Computed values

## ZnO (wurtzite), Mg content 50% of all cation sites, Mg in alternate (0001) layers only, stress-free Zn24Mg24O48 supercell, coherent polarization reversal via the layered hexagonal structure
r2SCAN+rVV10 results
remark: not checked against measurements
polarization switching barrier: 33.2 meV per formula unit
total energy change on polarization reversal with the dopant configuration frozen: 0.0 meV per formula unit

## wurtzite-structure Al0.67Sc0.33N with 8.33% of its cation sites occupied by La, (0001) film, biaxial strain ε = +1%, one Al28Sc16La4N48 quasirandom cell, lowest-lying unconstrained +P to −P path found, 48 f.u.
PBEsol results
remark: not checked against measurements
polarization switching barrier: 57.7 meV per formula unit

## polar orthorhombic (Pca21) HfO2, (111)-oriented layer strained biaxially by -3%, whole-crystal polarization flip where former spacer layers turn polar and former polar layers turn into spacers
PBEsol results
remark: not checked against measurements
polarization switching barrier: 42.6 meV per formula unit
spontaneous polarisation along c, taken as half the switched charge: 60.0 μC/cm²

## polar orthorhombic (space group No. 29) Hf0.5Zr0.5O2 co-substituted with La (12.5% of cation sites) and Ti (6.25% of cation sites) plus compensating O-site vacancies (3.12% of O sites), fully relaxed, one Hf13Zr13La4Ti2O62 SQS, lowest unconstrained polarization switching pathway found for 32 f.u.
r2SCAN+rVV10 results
remark: not checked against measurements
polarization switching barrier: 36.2 meV per formula unit

## O-deficient orthorhombic Pca2_1 HfO2 with uncompensated vacancies on 3.12% of the O sites, zero stress, Hf32O62 supercell, homogeneous polarization switching via the tetragonal phase
HSE06 on r2SCAN+rVV10 geometries results
remark: not checked against measurements
polarization switching barrier: 74.2 meV per formula unit

## polar orthorhombic ZrO2 (space group 29) with a cation-site Ce fraction of 6.25%, (111) film, biaxial strain ε = +2%, one Zr30Ce2O64 quasirandom cell, lowest-lying unconstrained +P to −P path found, 32 f.u.
LDA results
remark: not checked against measurements
polarization switching barrier: 14.0 meV per formula unit

## wurtzite-structure AlN with 50% of its cation sites occupied by Y, fully relaxed, one Al24Y24N48 SQS, lowest unconstrained polarization switching pathway found for 48 f.u.
r2SCAN+rVV10 results
remark: not checked against measurements
polarization switching barrier: 30.7 meV per formula unit

## wurtzite AlN co-doped with Mg (8.33% of cation sites) and Ti (8.33% of cation sites), biaxially strained (-3%) (0001) film, single Al40Mg4Ti4N48 SQS, coherent polarization reversal through the layered hexagonal phase
r2SCAN+rVV10 results
remark: not checked against measurements
polarization switching barrier: 567.2 meV per formula unit
total energy change on polarization reversal with the dopant configuration frozen: 5.8 meV per formula unit
spontaneous polarisation along c, taken as half the switched charge: 144.6 μC/cm²

## polar orthorhombic (Pca21) HfO2 with Y on 3.12% of the cation sites, Sc on 3.12% of the cation sites and compensating vacancies on 1.56% of the O sites, stress-free, one quasi-random Hf30YScO63 cell, uniform polarization reversal through the tetragonal structure
LDA results
remark: not checked against measurements
polarization switching barrier: 58.8 meV per formula unit
total energy change on polarization reversal with the dopant configuration frozen: 9.2 meV per formula unit
spontaneous polarisation along c, taken as half the switched charge: 52.6 μC/cm²

## polar orthorhombic (Pca21) HfO2 with Al on 6.25% of the cation sites, compensating vacancies on 1.56% of the O sites and uncompensated vacancies on 1.56% of the O sites, stress-free, one quasi-random Hf30Al2O62 cell, uniform polarization reversal through the tetragonal structure
HSE06 on r2SCAN+rVV10 geometries results
remark: not checked against measurements; the tetragonal structure is distorted
polarization switching barrier: 74.2 meV per formula unit

## polar orthorhombic (Pca21) ZrO2 with Lu on 6.25% of the cation sites and Ta on 6.25% of the cation sites, stress-free, one quasi-random Zr28Lu2Ta2O64 cell, uniform polarization reversal with the polar and spacer layers swapping roles
HSE06 on r2SCAN+rVV10 geometries results
remark: not checked against measurements; the band's highest image may be no saddle; may be too low, as this method's own top may lie elsewhere; another path to the same state is lower
polarization switching barrier: 29.6 meV per formula unit

## polar o-HfO2 with 3.12% of the cations replaced by Ba and 1.56% of the O sites left vacant as compensation, zero stress, single Hf31BaO63 SQS cell, homogeneous polarization switching with polar and spacer layers interchanged
r²SCAN results
remark: not checked against measurements; another path to the same state is lower
polarization switching barrier: 71.7 meV per formula unit

## cation-codoped polar orthorhombic Hf0.5Zr0.5O2 containing Sc (12.5% of cation sites) and Nb (12.5% of cation sites), stress-free, single Hf12Zr12Sc4Nb4O64 special quasirandom structure, collective polarization reversal through the nonpolar tetragonal intermediate
HSE06 on r2SCAN+rVV10 geometries results
remark: not checked against measurements
polarization switching barrier: 48.0 meV per formula unit

## polar orthorhombic (Pca21) Hf0.5Zr0.5O2, (001) epitaxial film, biaxial strain of -2%, alloy modelled by one Hf16Zr16O64 SQS, spatially uniform switching where the spacer layers turn polar and the polar layers turn into spacers
HSE06 on r2SCAN+rVV10 geometries results
remark: not checked against measurements
polarization switching barrier: 60.8 meV per formula unit

## wurtzite-type GaN substituted with beryllium on 18.8% of the cation sites and compensating nitrogen vacancies on 6.25% of the nitrogen sites, zero pressure, single Ga39Be9N45 SQS realization, uniform (no nucleation or domain walls) switching through the layered hexagonal structure
LDA results
remark: not checked against measurements
polarization switching barrier: 400.1 meV per formula unit
total energy change on polarization reversal with the dopant configuration frozen: 26.2 meV per formula unit
spontaneous polarisation along c, taken as half the switched charge: 128.0 μC/cm²

## polar o-Hf0.5Zr0.5O2 with 3.12% of the cations replaced by Mg and 1.56% of the O sites left vacant as compensation, zero stress, single Zr16Hf15MgO63 SQS, homogeneous polarization switching via Pbcm, O ions crossing the cation planes
r²SCAN results
remark: not checked against measurements
polarization switching barrier: 154.7 meV per formula unit
total energy change on polarization reversal with the dopant configuration frozen: 0.7 meV per formula unit
spontaneous polarisation along c, taken as half the switched charge: 67.5 μC/cm²

## polar orthorhombic Hf0.5Zr0.5O2 (space group 29) with a cation-site Ce fraction of 6.25%, Hf15Zr15Ce2O64 SQS (one configuration), (111) film strained biaxially by -2%, collective polarization reversal, anions crossing the cation planes, Pbcm-mediated
HSE06 on r2SCAN+rVV10 geometries results
remark: not checked against measurements
polarization switching barrier: 160.1 meV per formula unit

## wurtzite-structure Al0.75Sc0.25N with 8.33% of its cation sites occupied by Ga, biaxially strained (+3%) (0001) film, single Al32Sc12Ga4N48 SQS, coherent polarization reversal through the layered hexagonal phase
r2SCAN+rVV10 results
remark: not checked against measurements
polarization switching barrier: 126.2 meV per formula unit
total energy change on polarization reversal with the dopant configuration frozen: 4.2 meV per formula unit

## wurtzite AlN co-doped with Mg (16.7% of cation sites) and Ta (8.33% of cation sites), biaxially strained (-1%) (0001) film, single Al36Mg8Ta4N48 SQS, coherent polarization reversal through the layered hexagonal phase
LDA results
remark: not checked against measurements
polarization switching barrier: 359.5 meV per formula unit
total energy change on polarization reversal with the dopant configuration frozen: 6.4 meV per formula unit
spontaneous polarisation along c, taken as half the switched charge: 133.3 μC/cm²

## polar orthorhombic (Pca21) Hf0.5Zr0.5O2 with Ca on 3.12% of the cation sites, compensating vacancies on 1.56% of the O sites and uncompensated vacancies on 1.56% of the O sites, stress-free, one quasi-random Zr16Hf15CaO62 cell, uniform polarization reversal through the tetragonal structure
PBEsol results
remark: not checked against measurements
polarization switching barrier: 49.1 meV per formula unit
total energy change on polarization reversal with the dopant configuration frozen: 19.9 meV per formula unit
spontaneous polarisation along c, taken as half the switched charge: 49.6 μC/cm²

## O-deficient orthorhombic Pca2_1 HfO2 with uncompensated vacancies on 3.12% of the O sites, (111) film at -2% biaxial strain, Hf32O62 cell, uniform polarization reversal through the tetragonal structure
LDA results
remark: not checked against measurements
polarization switching barrier: 67.0 meV per formula unit
total energy change on polarization reversal with the dopant configuration frozen: -1.0 meV per formula unit
spontaneous polarisation along c, taken as half the switched charge: 62.5 μC/cm²

## polar o-Hf0.5Zr0.5O2 with 3.12% of the cations replaced by Mg and 1.56% of the O sites left vacant as compensation, (111) film, biaxial strain ε = -1%, one Zr16Hf15MgO63 quasirandom cell, lowest-lying unconstrained +P to −P path found, 32 f.u.
HSE06 on r2SCAN+rVV10 geometries results
remark: not checked against measurements
polarization switching barrier: 27.5 meV per formula unit

## polar orthorhombic ZrO2 (space group 29) with a cation-site Ti fraction of 6.25%, (111) film, biaxial strain ε = -1%, one Zr30Ti2O64 quasirandom cell, lowest-lying unconstrained +P to −P path found, 32 f.u.
HSE06 on r2SCAN+rVV10 geometries results
remark: not checked against measurements
polarization switching barrier: 20.9 meV per formula unit

## polar orthorhombic (Pca21) ZrO2 with Sc on 6.25% of the cation sites and compensating vacancies on 1.56% of the O sites, (001) film at +3% biaxial strain, one quasi-random Zr30Sc2O63 cell, uniform polarization reversal with oxygen crossing the cation planes, through Pbcm
PBEsol results
remark: not checked against measurements
polarization switching barrier: 144.5 meV per formula unit
total energy change on polarization reversal with the dopant configuration frozen: 2.1 meV per formula unit
spontaneous polarisation along c, taken as half the switched charge: 71.5 μC/cm²

## polar orthorhombic (space group No. 29) HfO2 co-substituted with Al (6.25% of cation sites) and Si (3.12% of cation sites) plus compensating O-site vacancies (1.56% of O sites), zero stress, single Hf29Al2SiO63 SQS cell, homogeneous polarization switching with polar and spacer layers interchanged
r²SCAN results
remark: not checked against measurements; the saddle didn't fully converge
polarization switching barrier: 35.1 meV per formula unit

## polar orthorhombic Hf0.5Zr0.5O2 (space group 29) with a cation-site Ti fraction of 6.25%, uniform switching through the tetragonal structure, (111) film, ε_biax = +2%, one quasirandom Hf15Zr15Ti2O64 cell
LDA results
remark: not checked against measurements
polarization switching barrier: 43.3 meV per formula unit
total energy change on polarization reversal with the dopant configuration frozen: 3.8 meV per formula unit
spontaneous polarisation along c, taken as half the switched charge: 50.8 μC/cm²

## cation-codoped polar orthorhombic HfO2 containing Al (6.25% of cation sites) and Nb (6.25% of cation sites), zero stress, single Hf28Al2Nb2O64 SQS, homogeneous polarization switching via Pbcm, O ions crossing the cation planes
r2SCAN+rVV10 results
remark: not checked against measurements
polarization switching barrier: 154.0 meV per formula unit
total energy change on polarization reversal with the dopant configuration frozen: 3.2 meV per formula unit
spontaneous polarisation along c, taken as half the switched charge: 74.0 μC/cm²

## wurtzite-structure AlN with 16.7% of its cation sites occupied by In, (0001) film, biaxial strain ε = +1%, one Al40In8N48 quasirandom cell, lowest-lying unconstrained +P to −P path found, 48 f.u.
LDA results
remark: not checked against measurements
polarization switching barrier: 93.3 meV per formula unit

## wurtzite AlN with germanium substituted on 6.25% of cation sites and a compensating cation-vacancy concentration of 2.08% of cation sites, zero pressure, single Al44Ge3N48 SQS realization, uniform (no nucleation or domain walls) switching through the layered hexagonal structure
PBEsol results
remark: not checked against measurements
polarization switching barrier: 193.8 meV per formula unit
total energy change on polarization reversal with the dopant configuration frozen: 1.8 meV per formula unit
spontaneous polarisation along c, taken as half the switched charge: 133.5 μC/cm²

## wurtzite ZnO with Mg on 33.3% of the cation sites, (0001) film at 0% biaxial strain, one quasi-random Zn32Mg16O48 cell, uniform polarization reversal through the layered hexagonal structure
LDA results
remark: not checked against measurements
polarization switching barrier: 211.2 meV per formula unit
total energy change on polarization reversal with the dopant configuration frozen: -0.1 meV per formula unit

## O-deficient orthorhombic Pca2_1 HfO2 with uncompensated vacancies on 6.25% of the O sites, mechanically free Hf32O60 cell, single-domain switching, spacer layers turning polar and polar layers nonpolar
LDA results
remark: not checked against measurements
polarization switching barrier: 68.9 meV per formula unit
total energy change on polarization reversal with the dopant configuration frozen: 17.1 meV per formula unit
spontaneous polarisation along c, taken as half the switched charge: 58.6 μC/cm²

## wurtzite-type Al0.75Sc0.25N substituted with magnesium on 12.5% of the cation sites and compensating nitrogen vacancies on 4.17% of the nitrogen sites, zero pressure, single Al30Sc12Mg6N46 SQS realization, uniform (no nucleation or domain walls) switching through the layered hexagonal structure
PBEsol results
remark: not checked against measurements
polarization switching barrier: 40.7 meV per formula unit
total energy change on polarization reversal with the dopant configuration frozen: 7.2 meV per formula unit